Calculated properties

Crystal  System  Method  Remark  E_z in the film (+z along the out-of-plane polarization) [MV/cm]
a shorted capacitor of polar (Pca21) Hf0.5Zr0.5O2 (001) between W(110) electrodes  8 cation planes thick, ordered alloy, bcc W strained to fit the film, abrupt single-domain model, polarization counted from cubic fluorite, with 1/2 O removed for each outermost cation at its top interface, polarized away from the top interface  PBEsol on r2SCAN+rVV10 geometries  not checked against measurements  1.4